Calculated properties

* manganese–oxygen vacancy pair (Mn on the Ti site) located at the 180° (100) domain boundary in tetragonal PbTiO₃, with a and b clamped to SrTiO3, charge 0, defect at (0.5, 0.5, 0.5) and (0.5, 0, 0.5) of the non-polar parent's cell, one defect per 65 Å² of wall: r2SCAN+rVV10 shortest bond of Mn (at its best place at the wall) 2.01 Å, Bader charge of Mn (at its best place at the wall) 1.49 e, magnetic moment of Mn (at its best place at the wall) 4.37 μB, shortest bond of Mn (in its preferred domain) 2.02 Å, Bader charge of Mn (in its preferred domain) 1.48 e, magnetic moment of Mn (in its preferred domain) 4.36 μB